With r2SCAN+rVV10, we obtain for monoclinic (P21/c) Hf0.5Zr0.5O2 with Ge on 3.12% of the cation sites and uncompensated vacancies on 1.56% of the O sites (stress-free, one quasi-random Zr16Hf15GeO63 cell) (remark: not checked against measurements) an energy relative to the polar orthorhombic Pca2_1 phase of -26.3 meV per formula unit.